GGA-PBEsol run on tetragonal Al3 Co1 (P4/mmm, tetragonal) finished: bulk modulus B = 113 GPa
r²SCAN run on tetragonal Al2 Cu1 Ru1 (P4/mmm, tetragonal) (remark: without LO-TO splitting) finished: top zone-centre optical mode = 421 1/cm